{"compound": "AuTiZr2", "space_group": "P4/mmm, no. 123", "system": "(110) surface plane, d_slab = 6.6 Å", "method": "vdW-DF", "DOS within ~0.2 eV of E_F [states/eV per atom]": 1.355}
{"compound": "Cu4Y3Si2", "space_group": "C2/m, no. 12", "system": "(110) surface plane, d_slab = 7.6 Å", "method": "r2SCAN", "DOS within ~0.2 eV of E_F [states/eV per atom]": 0.584}
{"compound": "Hg5Mn2", "system": "slab model of the (100) surface, thickness ≈ 10 Å", "method": "HSE06", "DOS within ~0.2 eV of E_F [states/eV per atom]": 0.310, "spin polarization near the Fermi level [%]": -7.77, "largest on-site spin moment [μB]": 4.438}
{"compound": "Hf2ScN3", "space_group": "P-3m1, no. 164", "system": "(10-10) surface plane, d_slab = 8.2 Å", "method": "PBEsol", "DOS within ~0.2 eV of E_F [states/eV per atom]": 0.348}
{"compound": "Cu2AgMg", "space_group": "I-4m2, no. 119", "method": "r2SCAN+D4", "DOS within ~0.2 eV of E_F [states/eV per atom]": 0.285, "average Fermi velocity [10⁵ m/s]": 11.86}
{"compound": "TlSr", "system": "slab model of the (110) surface, thickness ≈ 8 Å", "method": "MS1", "DOS within ~0.2 eV of E_F [states/eV per atom]": 0.806}
{"compound": "Sc2Y3", "space_group": "R-3m, no. 166", "system": "(11-20) surface plane, d_slab = 3.4 Å", "method": "PBEsol", "DOS within ~0.2 eV of E_F [states/eV per atom]": 2.551}
{"compound": "Ta2WGe3Si3", "space_group": "C2", "system": "(001) surface, 13.2 Å film", "method": "HSE06", "DOS within ~0.2 eV of E_F [states/eV per atom]": 0.363}
{"compound": "Ni4Pt5", "space_group": "C2/m, no. 12", "system": "(001) surface plane, d_slab = 22.7 Å", "method": "PBEsol", "DOS within ~0.2 eV of E_F [states/eV per atom]": 1.620, "spin polarization near the Fermi level [%]": -41.45, "largest on-site spin moment [μB]": 0.724}
{"compound": "TaZrC2", "space_group": "Pmmn, no. 59", "method": "r2SCAN+rVV10", "DOS within ~0.2 eV of E_F [states/eV per atom]": 0.259}
{"compound": "ordered Hf2CSi0.5Ge0.5", "space_group": "P-6m2, no. 187", "method": "r2SCAN", "DOS within ~0.2 eV of E_F [states/eV per atom]": 0.324}
{"compound": "Nb2Ta", "space_group": "I4/mmm, no. 139", "system": "(001) surface plane, d_slab = 4.9 Å", "method": "HSE06", "DOS within ~0.2 eV of E_F [states/eV per atom]": 0.633}
{"compound": "Ti5O2", "space_group": "C2/c", "system": "(001) surface, 13.4 Å film", "method": "LDA", "DOS within ~0.2 eV of E_F [states/eV per atom]": 0.783}
{"compound": "Hf3C2N", "space_group": "P-3m1, no. 164", "system": "(10-10) surface plane, d_slab = 5.6 Å", "method": "HSE06", "DOS within ~0.2 eV of E_F [states/eV per atom]": 0.427}
{"compound": "TiTa2NbC4", "space_group": "I-4m2", "system": "(100) surface, 4.4 Å film", "method": "PBEsol", "remark": "doubtful", "DOS within ~0.2 eV of E_F [states/eV per atom]": 0.451}
{"compound": "Sr2CaAg3", "space_group": "P-3m1", "system": "(10-10) surface, 4.6 Å film", "method": "r2SCAN", "DOS within ~0.2 eV of E_F [states/eV per atom]": 0.604}
{"compound": "ZrCaP", "space_group": "P4/nmm, no. 129", "system": "(100) surface plane, d_slab = 6.2 Å", "method": "HSE06", "DOS within ~0.2 eV of E_F [states/eV per atom]": 0.536}
{"compound": "ZrTi4Fe5", "space_group": "P4/mmm", "method": "v2-sregTM", "DOS within ~0.2 eV of E_F [states/eV per atom]": 0.289}
{"compound": "HfPtGe", "space_group": "P-62m", "system": "(10-10) surface, 11.6 Å film", "method": "r2SCAN", "DOS within ~0.2 eV of E_F [states/eV per atom]": 0.611}
{"compound": "Ti2VMo2", "space_group": "R-3m", "method": "HSE06", "DOS within ~0.2 eV of E_F [states/eV per atom]": 0.902}
{"compound": "CuTiSb", "space_group": "I4/mmm, no. 139", "method": "HSE06", "DOS within ~0.2 eV of E_F [states/eV per atom]": 0.403}
{"compound": "V5Se4", "space_group": "I4/m", "system": "(110) surface, 13.0 Å film", "method": "r2SCAN", "DOS within ~0.2 eV of E_F [states/eV per atom]": 0.688}
{"compound": "WNb", "space_group": "Cmmm, no. 65", "system": "(010) surface plane, d_slab = 11.3 Å", "method": "rMS-RPBEl", "DOS within ~0.2 eV of E_F [states/eV per atom]": 0.805}
{"compound": "Fe5As", "space_group": "Cmmm, no. 65", "method": "r2SCAN+SOC", "DOS within ~0.2 eV of E_F [states/eV per atom]": 0.501, "largest on-site spin moment [μB]": 2.687, "magnitude of the largest atomic orbital magnetic moment [μB]": 0.053}